Simulation summary

Task: estimate the r²SCAN result for NiSiTe (space group Pbca).
Answer: V/N 17.8 Å3/atom